Relaxed structures from a DFT study of La substituting for Hf at the (-111) twin boundary in monoclinic HfO2

They can include metastable forms and reference structures, such as a clean host or a free molecule. Learned potentials proposed many of the starting structures, and made any amorphous part.

A periodic cell (Hf119LaO240, charge -1), relaxed in r2SCAN:
360
Lattice="10.2331 -6.5272 0 9.9524 6.5272 0 3.0351 1.2752 31.4417" pbc="T T T"
O 1.644 0.693 0.026
O 8.366 0.693 0.018
O 15.101 0.689 0.018
O 10.012 -2.752 0.247
O 6.505 3.779 0.248
O 13.234 3.774 0.248
O 6.262 -0.594 0.443
O 12.991 -0.592 0.439
O 9.489 5.932 0.435
Hf 9.944 -4.959 0.513
Hf 6.431 1.569 0.517
Hf 13.168 1.566 0.509
Hf 8.273 -1.399 0.723
Hf 15.001 -1.399 0.727
Hf 11.5 5.129 0.723
Hf 5.061 -2.09 1.119
Hf 11.785 -2.082 1.124
Hf 8.285 4.442 1.121
O 6.988 -2.961 1.215
O 13.708 -2.952 1.214
Hf 9.983 1.528 1.228
Hf 16.717 1.523 1.235
O 10.209 3.571 1.212
Hf 3.257 1.529 1.254
O 10.194 -0.627 1.544
O 3.478 -0.637 1.556
O 16.939 -0.635 1.556
O 11.515 -4.103 1.812
O 8.007 2.424 1.804
O 14.739 2.417 1.805
O 8.726 -4.943 2.124
O 5.219 1.612 2.136
O 11.95 1.603 2.121
O 7.997 -0.938 2.765
O 14.74 -0.914 2.763
O 11.224 5.58 2.764
O 5.227 -1.785 3.148
O 11.924 -1.747 3.146
O 8.452 4.747 3.155
O 3.016 1.288 3.412
O 9.755 1.315 3.383
O 16.489 1.323 3.399
O 9.752 -2.908 3.723
Hf 3.213 -0.869 3.695
Hf 9.936 -0.865 3.686
Hf 16.673 -0.869 3.696
O 6.283 3.618 3.8
O 13.011 3.611 3.783
Hf 11.717 -3.804 3.969
Hf 8.225 2.698 3.96
Hf 14.952 2.707 3.961
Hf 8.488 -4.462 4.126
Hf 11.713 2.057 4.123
Hf 4.978 2.064 4.15
O 10.434 -5.362 4.295
O 6.949 1.164 4.269
O 13.661 1.183 4.281
Hf 6.747 -0.859 4.379
Hf 13.473 -0.851 4.378
Hf 9.974 5.665 4.381
O 13.692 -3.025 4.546
O 6.967 -3.046 4.691
O 10.202 3.461 4.684
O 4.773 0.007 4.884
O 11.466 0.047 4.893
O 18.214 0.038 4.891
O 8.676 -0.769 5.29
O 15.412 -0.771 5.283
O 11.888 5.683 5.277
O 11.33 -3.319 5.9
O 8.044 3.157 5.95
O 14.744 3.154 5.96
O 8.685 -4.178 6.313
O 5.363 2.268 6.294
O 11.953 2.345 6.32
O 6.508 -1.087 6.533
O 13.269 -0.888 6.505
O 9.73 5.433 6.527
Hf 6.728 -3.261 6.845
O 3.064 1.018 6.84
Hf 9.973 3.258 6.836
La 13.475 -3.252 6.974
O 9.765 1.225 6.961
O 16.509 1.234 6.966
Hf 4.997 0.286 7.097
Hf 18.466 0.33 7.085
Hf 11.716 0.356 7.112
Hf 8.482 -0.327 7.298
Hf 15.24 -0.289 7.294
Hf 11.699 6.154 7.294
O 17.215 -1.212 7.354
Hf 10.157 -3.256 7.55
O 3.716 -1.278 7.5
O 10.433 -1.212 7.468
Hf 6.771 3.27 7.545
Hf 13.458 3.243 7.561
O 10.443 -5.472 7.841
O 6.989 1.054 7.885
O 13.706 1.105 7.907
O 8.226 -2.335 8.073
O 11.465 4.149 8.086
O 15.179 -2.223 8.163
O 8.689 3.358 8.441
O 15.407 3.337 8.45
O 11.933 -3.322 8.6
O 18.233 0.749 9.11
O 4.777 0.808 9.091
O 11.517 0.777 9.121
O 1.973 -0.029 9.492
O 8.709 -0.041 9.513
O 15.438 -0.002 9.531
O 6.518 3.032 9.725
O 13.212 3.05 9.723
O 9.848 -3.508 9.792
O 13.246 -1.196 10.039
Hf 6.718 0.863 10.006
Hf 13.449 0.85 10.02
Hf 20.165 0.88 9.996
O 6.498 -1.169 10.082
O 9.751 5.356 10.088
Hf 8.448 -2.061 10.282
Hf 15.227 -2.057 10.269
Hf 11.697 4.472 10.261
Hf 8.468 3.823 10.435
Hf 15.169 3.822 10.429
Hf 11.924 -2.696 10.482
O 13.909 -3.607 10.578
O 10.409 2.91 10.613
O 17.1 2.914 10.625
Hf 3.513 0.88 10.695
Hf 10.247 0.865 10.71
Hf 16.979 0.876 10.707
O 10.418 -1.311 11.019
O 17.159 -1.322 11.004
O 13.643 5.221 10.996
O 8.242 1.77 11.247
O 11.736 -4.747 11.259
O 14.944 1.783 11.26
O 5.445 0.948 11.618
O 12.184 0.921 11.636
O 18.913 0.922 11.631
O 8.219 -1.598 12.282
O 14.948 -1.58 12.278
O 11.45 4.928 12.268
O 12.168 -2.419 12.621
O 8.67 4.106 12.588
O 15.386 4.116 12.591
O 3.248 0.638 12.838
O 9.977 0.635 12.849
O 16.705 0.636 12.844
O 9.968 -3.568 13.183
Hf 10.185 -1.522 13.181
Hf 16.919 -1.521 13.166
O 6.465 2.962 13.176
O 13.189 2.962 13.184
Hf 13.413 5.007 13.159
Hf 11.894 -4.443 13.293
Hf 8.391 2.088 13.276
Hf 15.115 2.092 13.279
Hf 5.177 1.403 13.67
Hf 11.905 1.402 13.679
Hf 18.633 1.399 13.67
Hf 7.002 -1.566 13.894
Hf 13.742 -1.56 13.897
Hf 10.236 4.96 13.887
O 7.183 0.597 13.951
O 13.916 0.601 13.972
O 20.642 0.594 13.966
O 16.895 2.756 14.149
O 13.679 -3.777 14.152
O 10.167 2.752 14.152
O 5.075 -0.685 14.38
O 11.806 -0.682 14.387
O 18.534 -0.692 14.377
O 8.916 -1.312 14.746
O 15.653 -1.319 14.744
O 12.145 5.213 14.736
O 5.33 2.238 15.541
O 12.054 2.241 15.546
O 18.783 2.239 15.541
O 11.588 -3.283 15.759
O 8.083 3.248 15.768
O 14.811 3.251 15.768
O 6.955 -1.925 16.086
O 13.685 -1.925 16.087
O 10.181 4.603 16.082
O 3.532 0.371 16.215
O 10.261 0.372 16.22
O 16.991 0.371 16.215
Hf 13.617 -4.082 16.361
Hf 10.109 2.447 16.364
Hf 16.838 2.446 16.361
Hf 5.001 -1.12 16.528
Hf 11.732 -1.117 16.532
Hf 18.46 -1.12 16.527
Hf 8.429 -0.531 16.74
Hf 15.16 -0.531 16.738
Hf 11.653 5.996 16.735
O 6.439 0.331 16.946
O 19.895 0.331 16.946
Hf 10.15 -4.128 17.019
O 13.166 0.332 16.951
Hf 6.646 2.399 17.022
Hf 13.375 2.401 17.023
O 9.874 -1.945 17.324
O 16.601 -1.943 17.325
O 13.095 4.584 17.324
O 12.064 -5.018 17.563
O 8.559 1.509 17.566
O 15.289 1.509 17.563
O 4.611 2.546 17.961
O 11.337 2.55 17.964
O 18.066 2.547 17.961
O 12.075 -1.699 18.505
O 8.57 4.828 18.502
O 15.297 4.83 18.503
O 8.142 -0.843 18.882
O 14.871 -0.843 18.882
O 11.366 5.685 18.88
O 10.339 -3.925 19.183
O 6.835 2.602 19.186
O 13.564 2.603 19.184
Hf 10.116 -1.739 19.454
Hf 16.844 -1.738 19.454
O 3.594 0.31 19.508
O 10.323 0.31 19.508
O 17.051 0.31 19.507
Hf 13.338 4.79 19.454
Hf 11.856 -5.34 19.696
Hf 8.351 1.188 19.699
Hf 15.08 1.187 19.698
Hf 4.862 1.868 19.891
Hf 11.59 1.868 19.891
Hf 18.319 1.868 19.89
O 13.134 -3.794 20.103
Hf 6.62 -1.756 20.108
Hf 13.35 -1.756 20.108
O 9.628 2.733 20.105
O 16.357 2.733 20.102
Hf 9.845 4.771 20.107
O 6.383 0.427 20.426
O 13.112 0.427 20.426
O 19.84 0.427 20.425
O 8.601 -2.639 20.661
O 15.329 -2.639 20.662
O 11.825 3.889 20.661
O 11.411 -1.808 21.021
O 18.14 -1.808 21.02
O 14.635 4.719 21.02
O 8.571 0.693 21.683
O 15.299 0.693 21.682
O 11.795 7.221 21.681
O 4.64 1.559 22.058
O 11.368 1.559 22.059
O 18.097 1.559 22.058
O 6.859 -1.545 22.272
O 13.588 -1.545 22.273
O 10.083 4.983 22.272
O 10.325 -3.842 22.649
Hf 6.624 0.643 22.575
Hf 13.353 0.643 22.575
Hf 20.081 0.643 22.575
O 6.82 2.685 22.649
O 13.548 2.685 22.649
Hf 8.368 -2.95 22.839
Hf 15.096 -2.95 22.84
Hf 11.591 3.577 22.839
Hf 11.622 -2.3 23.006
Hf 8.117 4.227 23.005
Hf 14.845 4.227 23.005
O 9.664 -1.408 23.192
O 16.393 -1.408 23.192
O 12.888 5.119 23.192
Hf 3.131 0.634 23.269
Hf 9.86 0.634 23.269
Hf 16.589 0.634 23.269
O 13.13 -3.706 23.57
O 9.624 2.821 23.57
O 16.353 2.821 23.57
O 5.115 -0.282 23.783
O 11.844 -0.282 23.783
O 18.573 -0.282 23.783
O 7.914 0.584 24.16
O 14.642 0.583 24.16
O 21.37 0.583 24.16
O 15.307 -3.443 24.822
O 11.801 3.084 24.822
O 18.531 3.084 24.822
O 11.388 -2.611 25.18
O 7.883 3.916 25.18
O 14.611 3.916 25.18
O 3.372 0.85 25.416
O 10.1 0.85 25.417
O 16.829 0.85 25.416
Hf 13.369 -3.494 25.738
O 6.856 -1.456 25.738
O 13.584 -1.456 25.738
Hf 9.863 3.033 25.737
Hf 16.592 3.033 25.736
O 10.079 5.071 25.737
Hf 11.623 -0.592 25.954
Hf 18.351 -0.592 25.953
Hf 14.847 5.936 25.953
Hf 8.133 0.09 26.148
Hf 14.862 0.09 26.147
Hf 11.357 6.617 26.147
O 6.161 0.967 26.334
O 12.89 0.967 26.333
O 19.618 0.967 26.334
Hf 9.874 -3.512 26.39
Hf 6.37 3.014 26.391
Hf 13.098 3.015 26.39
O 9.649 -1.325 26.658
O 16.377 -1.326 26.658
O 12.873 5.201 26.657
O 11.847 -4.407 26.961
O 8.342 2.12 26.962
O 15.07 2.121 26.959
O 14.644 -3.553 27.34
O 11.137 2.975 27.339
O 17.867 2.976 27.338
O 11.875 -1.271 27.879
O 18.604 -1.272 27.879
O 15.099 5.256 27.878
O 7.923 -0.231 28.278
O 14.652 -0.229 28.277
O 11.148 6.296 28.277
O 10.116 -3.307 28.518
O 6.613 3.218 28.52
O 13.339 3.219 28.517
Hf 9.837 -1.122 28.822
Hf 16.567 -1.122 28.821
Hf 13.062 5.405 28.821
O 3.318 0.946 28.897
O 10.044 0.946 28.897
O 16.774 0.946 28.893
Hf 8.052 1.809 29.113
Hf 14.781 1.809 29.108
Hf 21.511 1.808 29.109
Hf 4.754 2.398 29.319
Hf 11.479 2.397 29.317
Hf 18.211 2.395 29.315
Hf 13.104 -1.17 29.48
Hf 9.598 5.357 29.482
Hf 16.327 5.357 29.481
O 6.222 0.904 29.632
O 12.95 0.905 29.627
O 19.68 0.904 29.626
O 13.032 -3.326 29.758
O 9.524 3.202 29.76
O 16.258 3.202 29.756
O 8.402 -1.97 30.076
O 15.128 -1.974 30.066
O 11.624 4.555 30.072
O 11.158 -0.965 30.298
O 17.886 -0.963 30.298
O 14.382 5.561 30.297
O 7.56 2.593 31.111
O 14.293 2.594 31.097
O 21.021 2.593 31.101

A periodic cell (Hf119LaO240, charge -1), relaxed in r2SCAN:
360
Lattice="10.2331 -6.5272 0 9.9524 6.5272 0 3.0351 1.2752 31.4417" pbc="T T T"
O 1.646 0.692 0.023
O 8.374 0.683 0.013
O 15.105 0.685 0.02
O 10.013 -2.752 0.248
O 6.501 3.778 0.248
O 13.237 3.772 0.252
O 6.263 -0.6 0.428
O 12.997 -0.597 0.449
O 9.49 5.933 0.434
Hf 9.944 -4.96 0.513
Hf 6.437 1.56 0.503
Hf 13.177 1.566 0.507
Hf 8.275 -1.402 0.721
Hf 15.003 -1.403 0.73
Hf 11.499 5.128 0.73
Hf 5.065 -2.092 1.121
Hf 11.789 -2.088 1.124
Hf 8.285 4.443 1.107
O 6.991 -2.962 1.216
O 13.715 -2.962 1.224
Hf 3.261 1.522 1.235
Hf 9.995 1.523 1.219
Hf 16.72 1.52 1.241
O 10.212 3.568 1.217
O 3.475 -0.636 1.556
O 10.203 -0.635 1.551
O 16.931 -0.638 1.562
O 11.51 -4.106 1.812
O 8.012 2.419 1.779
O 14.746 2.411 1.81
O 8.73 -4.927 2.132
O 5.232 1.581 2.122
O 11.96 1.598 2.119
O 7.996 -0.921 2.764
O 14.735 -0.948 2.782
O 11.219 5.605 2.769
O 5.235 -1.783 3.14
O 8.444 4.747 3.142
O 11.937 -1.77 3.153
O 3.021 1.322 3.396
O 9.762 1.311 3.381
O 16.489 1.307 3.404
Hf 3.201 -0.876 3.693
Hf 9.933 -0.865 3.69
Hf 16.667 -0.879 3.705
O 9.77 -2.909 3.787
O 6.27 3.607 3.822
O 13.032 3.613 3.775
Hf 8.256 2.696 3.919
Hf 11.712 -3.823 3.965
Hf 14.964 2.705 3.971
Hf 8.483 -4.472 4.139
Hf 4.952 2.058 4.132
Hf 11.731 2.061 4.118
O 10.429 -5.356 4.312
O 13.681 1.169 4.319
Hf 13.462 -0.863 4.394
Hf 6.731 -0.85 4.38
O 6.934 1.197 4.361
Hf 9.967 5.648 4.404
O 10.332 3.508 4.608
O 6.967 -3.049 4.677
O 13.661 -3.032 4.675
O 4.742 0.002 4.87
O 11.471 0.041 4.888
O 18.207 0.029 4.908
O 8.663 -0.776 5.279
O 15.403 -0.807 5.31
O 11.899 5.778 5.29
O 8.246 3.322 5.8
O 11.491 -3.358 5.959
O 14.725 3.19 5.95
O 5 2.223 6.237
O 8.715 -4.149 6.314
O 11.954 2.335 6.328
O 6.474 -1.105 6.493
O 13.191 -1.054 6.515
O 9.736 5.472 6.559
Hf 6.722 -3.243 6.839
Hf 13.409 -3.27 6.855
O 9.747 1.212 6.932
O 16.463 1.278 6.9
Hf 10.023 3.256 6.85
O 2.965 1.212 7.047
Hf 4.94 0.289 7.106
Hf 11.698 0.327 7.103
Hf 18.433 0.374 7.106
Hf 8.464 -0.356 7.288
Hf 1.713 -0.33 7.315
Hf 15.183 -0.286 7.303
O 3.671 -1.234 7.434
O 10.414 -1.225 7.439
La 6.705 3.252 7.427
Hf 10.207 -3.258 7.564
O 17.116 -1.018 7.561
Hf 13.452 3.261 7.555
O 10.45 -5.432 7.873
O 6.911 0.888 7.895
O 13.672 1.087 7.867
O 8.227 -2.345 8.08
O 14.817 -2.268 8.106
O 11.495 4.178 8.087
O 15.389 3.373 8.441
O 12.136 -3.157 8.45
O 8.85 3.319 8.5
O 4.767 0.771 9.117
O 11.503 0.769 9.11
O 18.244 0.844 9.123
O 1.966 -0.038 9.509
O 8.714 -0.047 9.507
O 15.406 -0.007 9.516
O 9.978 -3.461 9.716
O 13.212 3.046 9.709
O 6.488 3.025 9.854
Hf 6.707 0.851 10.022
Hf 13.433 0.859 10.021
Hf 20.158 0.863 10.02
O 6.519 -1.183 10.119
O 13.23 -1.164 10.131
O 9.745 5.362 10.105
Hf 8.466 -2.057 10.277
Hf 15.201 -2.063 10.25
Hf 11.692 4.462 10.274
Hf 11.955 -2.698 10.44
Hf 8.463 3.804 10.431
Hf 15.18 3.821 10.439
O 13.897 -3.617 10.6
O 17.122 2.917 10.617
Hf 3.507 0.869 10.704
Hf 10.243 0.865 10.714
Hf 16.967 0.87 10.705
O 10.427 2.908 10.677
O 10.425 -1.315 11.017
O 17.164 -1.288 10.988
O 13.643 5.204 11.001
O 11.728 -4.746 11.245
O 8.255 1.747 11.254
O 14.953 1.785 11.252
O 5.44 0.915 11.638
O 12.183 0.939 11.635
O 18.909 0.948 11.636
O 8.23 -1.602 12.279
O 14.961 -1.611 12.264
O 11.453 4.943 12.276
O 12.172 -2.424 12.597
O 8.665 4.104 12.588
O 15.393 4.111 12.595
O 3.241 0.635 12.844
O 16.702 0.637 12.844
O 9.986 0.627 12.856
Hf 16.923 -1.528 13.146
O 9.971 -3.57 13.188
Hf 10.197 -1.528 13.172
O 6.472 2.952 13.186
O 13.192 2.961 13.185
Hf 13.415 5.005 13.165
Hf 11.895 -4.442 13.279
Hf 8.395 2.083 13.276
Hf 15.119 2.091 13.281
Hf 5.178 1.399 13.673
Hf 11.907 1.399 13.677
Hf 18.632 1.399 13.678
Hf 7.012 -1.566 13.891
Hf 13.748 -1.569 13.884
Hf 10.236 4.96 13.887
O 7.189 0.592 13.961
O 13.918 0.594 13.957
O 20.643 0.595 13.965
O 13.675 -3.778 14.152
O 10.168 2.753 14.153
O 16.898 2.753 14.153
O 5.078 -0.688 14.382
O 11.814 -0.693 14.382
O 18.536 -0.693 14.375
O 8.922 -1.319 14.744
O 15.655 -1.318 14.731
O 12.146 5.21 14.741
O 5.329 2.239 15.544
O 12.057 2.24 15.544
O 18.785 2.242 15.545
O 11.591 -3.279 15.77
O 8.087 3.249 15.775
O 14.813 3.245 15.766
O 6.957 -1.926 16.085
O 13.691 -1.927 16.081
O 10.182 4.601 16.084
O 3.535 0.371 16.216
O 10.265 0.371 16.214
O 16.993 0.372 16.21
Hf 13.617 -4.082 16.36
Hf 10.111 2.445 16.361
Hf 16.84 2.446 16.361
Hf 5.004 -1.12 16.527
Hf 11.736 -1.121 16.525
Hf 18.461 -1.122 16.523
Hf 8.434 -0.533 16.734
Hf 15.163 -0.533 16.729
Hf 11.656 5.994 16.732
O 6.441 0.33 16.948
O 13.171 0.33 16.945
O 19.897 0.33 16.945
Hf 10.153 -4.129 17.021
Hf 6.648 2.398 17.021
Hf 13.378 2.398 17.02
O 9.876 -1.944 17.325
O 16.602 -1.943 17.322
O 13.099 4.583 17.324
O 12.067 -5.02 17.564
O 8.563 1.505 17.565
O 15.292 1.507 17.564
O 4.611 2.548 17.963
O 11.34 2.547 17.963
O 18.068 2.547 17.963
O 12.078 -1.7 18.503
O 8.571 4.829 18.502
O 15.3 4.827 18.504
O 8.145 -0.845 18.882
O 14.873 -0.844 18.88
O 11.368 5.683 18.881
O 10.342 -3.926 19.185
O 6.837 2.601 19.184
O 13.566 2.601 19.184
Hf 10.117 -1.739 19.452
Hf 16.845 -1.739 19.451
O 3.597 0.308 19.508
O 10.325 0.308 19.509
O 17.054 0.309 19.508
Hf 13.341 4.788 19.452
Hf 11.858 -5.341 19.695
Hf 8.353 1.185 19.695
Hf 15.082 1.185 19.694
Hf 4.864 1.867 19.888
Hf 11.592 1.867 19.888
Hf 18.321 1.867 19.889
O 13.136 -3.796 20.104
Hf 6.623 -1.758 20.105
Hf 13.352 -1.758 20.105
O 9.631 2.731 20.104
O 16.359 2.731 20.104
Hf 9.846 4.77 20.104
O 6.386 0.426 20.425
O 13.115 0.426 20.425
O 19.843 0.426 20.425
O 8.604 -2.641 20.662
O 15.332 -2.64 20.662
O 11.827 3.886 20.661
O 11.414 -1.809 21.02
O 18.141 -1.809 21.02
O 14.637 4.718 21.02
O 8.573 0.692 21.682
O 15.301 0.692 21.681
O 11.797 7.219 21.682
O 4.642 1.557 22.059
O 11.371 1.557 22.059
O 18.099 1.557 22.059
O 6.862 -1.546 22.272
O 13.59 -1.546 22.272
O 10.085 4.981 22.271
O 10.327 -3.844 22.65
Hf 6.626 0.641 22.573
Hf 13.355 0.641 22.572
Hf 20.084 0.641 22.573
O 6.822 2.684 22.65
O 13.551 2.684 22.649
Hf 8.37 -2.952 22.837
Hf 15.098 -2.952 22.837
Hf 11.593 3.576 22.836
Hf 11.624 -2.302 23.002
Hf 8.119 4.226 23.002
Hf 14.847 4.226 23.003
O 9.667 -1.41 23.193
O 16.395 -1.41 23.193
O 12.89 5.117 23.193
Hf 3.134 0.633 23.267
Hf 9.862 0.632 23.267
Hf 16.59 0.633 23.266
O 13.132 -3.707 23.57
O 9.627 2.82 23.569
O 16.356 2.82 23.57
O 5.118 -0.284 23.784
O 11.847 -0.284 23.783
O 18.575 -0.284 23.783
O 7.916 0.582 24.16
O 14.644 0.583 24.159
O 21.373 0.582 24.16
O 15.308 -3.444 24.822
O 11.804 3.084 24.821
O 18.533 3.084 24.822
O 11.39 -2.613 25.181
O 7.886 3.914 25.18
O 14.614 3.915 25.18
O 3.374 0.849 25.417
O 10.103 0.848 25.416
O 16.831 0.849 25.416
Hf 13.37 -3.496 25.735
O 6.858 -1.458 25.74
O 13.587 -1.457 25.737
Hf 9.865 3.032 25.733
Hf 16.595 3.032 25.734
O 10.081 5.069 25.739
Hf 11.625 -0.593 25.951
Hf 18.353 -0.593 25.951
Hf 14.849 5.934 25.952
Hf 8.135 0.088 26.144
Hf 14.864 0.088 26.143
Hf 11.359 6.615 26.145
O 6.164 0.965 26.335
O 12.892 0.966 26.334
O 19.621 0.965 26.334
Hf 9.877 -3.514 26.388
Hf 6.371 3.014 26.388
Hf 13.099 3.015 26.387
O 9.651 -1.327 26.658
O 16.38 -1.327 26.656
O 12.876 5.201 26.659
O 11.849 -4.41 26.961
O 8.344 2.118 26.96
O 15.073 2.119 26.96
O 14.644 -3.552 27.339
O 11.14 2.975 27.337
O 17.87 2.973 27.338
O 11.878 -1.274 27.878
O 18.604 -1.271 27.88
O 15.101 5.255 27.881
O 7.926 -0.233 28.279
O 14.656 -0.234 28.276
O 11.15 6.293 28.279
O 10.12 -3.309 28.518
O 6.613 3.219 28.517
O 13.341 3.22 28.518
Hf 9.84 -1.125 28.819
Hf 16.568 -1.124 28.82
Hf 13.065 5.404 28.823
O 3.32 0.944 28.895
O 10.049 0.943 28.891
O 16.776 0.945 28.896
Hf 8.055 1.806 29.104
Hf 14.785 1.807 29.101
Hf 21.514 1.807 29.107
Hf 4.755 2.396 29.315
Hf 11.483 2.393 29.31
Hf 18.214 2.396 29.313
Hf 13.106 -1.171 29.478
Hf 9.598 5.358 29.481
Hf 16.329 5.357 29.481
O 6.224 0.904 29.627
O 12.954 0.903 29.621
O 19.683 0.904 29.626
O 13.034 -3.327 29.759
O 9.53 3.2 29.754
O 16.26 3.201 29.756
O 8.404 -1.975 30.074
O 15.132 -1.973 30.074
O 11.627 4.559 30.082
O 11.161 -0.966 30.296
O 17.885 -0.962 30.301
O 14.385 5.563 30.301
O 7.562 2.594 31.098
O 14.299 2.587 31.096
O 21.022 2.589 31.106
